Q: What does LAK give for B19 AuCd (Pmma) (r2SCAN structure, axes b < a < c)?
A: The G/A (ballistic) across (001) is 0.780 ×10¹⁵ S/m², the G/A (ballistic) across (100) is 0.817 ×10¹⁵ S/m², the G/A (ballistic) across (010) is 0.807 ×10¹⁵ S/m², the G/A (ballistic) across (110) is 0.810 ×10¹⁵ S/m², the G/A (ballistic) across (101) is 0.813 ×10¹⁵ S/m² and the G/A (ballistic) across (011) is 0.792 ×10¹⁵ S/m².

Task: estimate the DFT-r2SCAN result for interstitial F in amorphous In-Ga-Zn-O with an In:Ga:Zn atomic ratio of 1:2:1 (charge state -1, F⁻ ion bound to Ga (1.97 Å) and Ga (2.02 Å)) (remark: a learned potential made the glass).
Answer: highest harmonic wavenumber of the defect with the host atoms frozen 387 cm^-1 and Bader effective charge of that F -0.78 e